First-principles data

* InAl5Sb6 (space group Pm): GGA-PBEsol formation energy from the elements -0.10 eV per atom
* Co2NiAg (space group I4/mmm): GGA-PBEsol formation energy from the elements 0.33 eV per atom
* Li2ZnSiS4 (space group I-4): r2SCAN+D4 formation energy from the elements -1.24 eV per atom
* Lu2Cu2SrPbSe6 (space group Amm2): GGA-PBEsol formation energy from the elements -1.25 eV per atom
* ordered Cd0.1Hg0.3Zn0.6S (space group Pm): GGA-PBEsol formation energy from the elements -0.57 eV per atom
* In2Al2BP5 (space group Cm): HSE formation energy from the elements -0.35 eV per atom
* ordered TaMo0.5W0.5SiC3 (space group Cm): GGA-PBEsol formation energy from the elements 0.22 eV per atom
* ZnAlGaSiAs4 (space group I-4): rVV10 formation energy from the elements -0.29 eV per atom
* Cu4TlIn3Te8 (space group C2): r²SCAN (remark: doubtful: it includes the strain energy of another functional's geometry) formation energy from the elements -0.32 eV per atom
* InGa5Se2S4 (space group Cm), nanosheet, 1 layer: LDA (remark: doubtful: it includes the strain energy of another functional's geometry) formation energy from the elements -0.60 eV per atom
* Pd4Cu5 (space group I4/mmm): BEEF-vdW (remark: doubtful: it includes the strain energy of another functional's geometry) formation energy from the elements -0.07 eV per atom
* NbRhPt3 (space group Cmcm): r2SCAN-L (remark: doubtful: it includes the strain energy of another functional's geometry) formation energy from the elements -0.53 eV per atom
* Sc6Se5S (space group C2/m): LDA (remark: doubtful: it includes the strain energy of another functional's geometry) formation energy from the elements -1.85 eV per atom
* VTa3NbC5 (space group R3m): r2SCAN-L (remark: doubtful: it includes the strain energy of another functional's geometry) formation energy from the elements -0.63 eV per atom
* Ge2Sb3O10 (space group C2/m): OFR2 (remark: doubtful: it includes the strain energy of another functional's geometry) formation energy from the elements -1.34 eV per atom
* ordered Hf0.4Zr0.6S0.2Se1.8 (space group Cm): PET-MAD-S 1.6+D3(BJ) (machine-learned potential) formation energy from the elements -1.60 eV per atom
* Ca2Pt2In (space group C2/c): BEEF-vdW formation energy from the elements -0.87 eV per atom
* TaRhCu2Ni2 (space group Imm2): optB88-vdW formation energy from the elements -0.19 eV per atom
* KGeO6I (space group P312): TM (remark: doubtful: it includes the strain energy of another functional's geometry) formation energy from the elements -1.24 eV per atom
* Sc5Ru4Au (space group P4/mmm): r2SCAN+SOC (remark: doubtful: it includes the strain energy of another functional's geometry) formation energy from the elements -0.70 eV per atom
* Ba2SrSi3O9 (space group R-3m): SevenNet-l3i5+D3(BJ) (machine-learned potential) formation energy from the elements -2.85 eV per atom
* Cr2CuAgSbS6 (space group C2): r²SCAN formation energy from the elements -0.59 eV per atom
* V5WRu4 (space group P4/mmm): BEEF-vdW (remark: doubtful: it includes the strain energy of another functional's geometry) formation energy from the elements -0.22 eV per atom
* TiCu2 (space group Cmcm): LDA (remark: doubtful: it includes the strain energy of another functional's geometry) formation energy from the elements -0.12 eV per atom
* FeRuRh8Ni2 (space group Cm): MACE-MPA-0 (machine-learned potential) formation energy from the elements 0.03 eV per atom
* Ag2SnTe3 (space group Fdd2): r²SCAN (remark: doubtful: it includes the strain energy of another functional's geometry) formation energy from the elements -0.16 eV per atom
* SbIn3S6 (space group P21/m): r²SCAN formation energy from the elements -0.62 eV per atom
* Ag5Se2S (space group Imm2): LDA (remark: doubtful: it includes the strain energy of another functional's geometry) formation energy from the elements 0.01 eV per atom
* SnVPtS6 (space group Cm): r2SCAN+D3(BJ) formation energy from the elements -0.67 eV per atom
* SrNiSiN (space group P4/nmm): LDA (remark: doubtful: it includes the strain energy of another functional's geometry) formation energy from the elements -1.01 eV per atom
* HgAl3GaSb4Te (space group Pm): HSE formation energy from the elements -0.28 eV per atom
* Sc10Sb5As3Se2 (space group Pm): LDA (remark: doubtful: it includes the strain energy of another functional's geometry) formation energy from the elements -1.30 eV per atom